{"compound": "LiAlSiGeO6", "space_group": "P2, #3", "system": "-0.5% biaxial strain in the (010) plane", "method": "rigid-ion Morse (force field)", "strain energy E_s [meV/atom]": 0.235, "avg. in-plane stress (+ = tension) [GPa]": -0.550}
{"compound": "Ta3VC4", "space_group": "Pm-3m, #221", "system": "-0.8% uniaxial strain along [001]", "method": "PET-OMat-S (machine-learned potential)", "strain energy E_s [meV/atom]": 1.338, "uniaxial normal stress (compression negative) [GPa]": -4.962}
{"compound": "Hf2TiSSe5", "space_group": "P3m1", "system": "+1.5% biaxial strain in the (0001) plane, other dimensions held", "method": "r2SCAN+D3(BJ)", "strain energy E_s [meV/atom]": 4.629, "avg. in-plane stress (+ = tension) [GPa]": 2.209}
{"compound": "LuInSn2", "space_group": "P4/nmm, #129", "system": "+1.5% shear strain between [110] and [001]", "method": "PET-OMat-S (machine-learned potential)", "strain energy E_s [meV/atom]": 0.284, "shear stress [GPa]": 0.240}
{"compound": "FeSi-type chromium monogermanide", "system": "-2% biaxial strain in the (001) plane", "method": "MACE-MPA-0 (machine-learned potential)", "strain energy E_s [meV/atom]": 10.30, "avg. in-plane stress (+ = tension) [GPa]": -6.194}
{"compound": "β-tungsten oxide (W10O29)", "system": "+1.2% shear strain between [001] and [010]", "method": "DFT (PBEsol)", "remark": "doubtful: the cells may differ in a second way, such as a distortion that only some of them made, so their differences needn't come from the stated change", "strain energy E_s [meV/atom]": 0.356}
{"compound": "Co2AgNi5", "space_group": "P2, #3", "system": "+0.75% biaxial strain in the (001) plane", "method": "EAM (force field)", "strain energy E_s [meV/atom]": 1.119, "avg. in-plane stress (+ = tension) [GPa]": 1.950}
{"compound": "GaAl4P2As3", "space_group": "R3m, #160", "system": "+5.4% shear strain between [11-20] and [0001]", "method": "GFN1-xTB (tight binding)", "strain energy E_s [meV/atom]": 5.384, "shear stress [GPa]": 1.463}
{"compound": "ZrTi5S8", "space_group": "Cmmm, #65", "system": "-3% uniaxial strain along [001]", "method": "MACE-MPA-0 (machine-learned potential)", "strain energy E_s [meV/atom]": 5.029, "uniaxial normal stress (compression negative) [GPa]": -3.289}
{"compound": "LaAgSeSO8", "space_group": "P3m1, #156", "system": "+2.4% biaxial strain in the (0001) plane", "method": "r2SCAN meta-GGA", "strain energy E_s [meV/atom]": 4.538, "avg. in-plane stress (+ = tension) [GPa]": 1.988}
{"compound": "KAgHgS2", "space_group": "C2/m, #12", "system": "+1.5% biaxial strain in the (010) plane", "method": "r2SCAN meta-GGA", "strain energy E_s [meV/atom]": 1.099, "avg. in-plane stress (+ = tension) [GPa]": 0.469}
{"compound": "Nb3Au2", "space_group": "I4/mmm, #139", "system": "-1% biaxial strain in the (001) plane", "method": "PET-OMAD-S (machine-learned potential)", "strain energy E_s [meV/atom]": 2.928, "avg. in-plane stress (+ = tension) [GPa]": -2.742}